Simulation summary

Task: estimate the r2SCAN result for LuNi4Sc (F-43m, no. 216).
Answer: principal component of the electric field gradient at the lutetium site 0.00 ×10²¹ V/m², principal component of the electric field gradient at the scandium site 0.00 ×10²¹ V/m², principal component of the electric field gradient at the nickel site -4.02 ×10²¹ V/m², asymmetry parameter of the electric field gradient at Ni 0.00, magnitude of e²qQ/h at the Ni site 15.7 MHz and highest nuclear quadrupole resonance frequency of nickel 7.87 MHz

Task: estimate the r2SCAN+rVV10 result for La4PtSe2Te (P2/m, no. 10).
Answer: principal component of the electric field gradient at the tellurium site 2.27 ×10²¹ V/m² and asymmetry parameter of the electric field gradient at Te 0.15

Task: estimate the r2SCAN result for LiO4SiTm (Pnma, no. 62).
Answer: principal component of the electric field gradient at the lithium site -0.062 ×10²¹ V/m², asymmetry parameter of the electric field gradient at Li 0.99, magnitude of e²qQ/h at the Li site 0.060 MHz, highest nuclear quadrupole resonance frequency of lithium 0.035 MHz, principal component of the electric field gradient at the silicon site -2.70 ×10²¹ V/m² and asymmetry parameter of the electric field gradient at Si 0.80

Task: estimate the r2SCAN result for Nb2Mo8Ga (C2/m).
Answer: principal component of the electric field gradient at the niobium site -2.51 ×10²¹ V/m², asymmetry parameter of the electric field gradient at Nb 0.74, magnitude of e²qQ/h at the Nb site 19.4 MHz, highest nuclear quadrupole resonance frequency of niobium 3.08 MHz, principal component of the electric field gradient at the gallium site 2.01 ×10²¹ V/m² and asymmetry parameter of the electric field gradient at Ga 0.14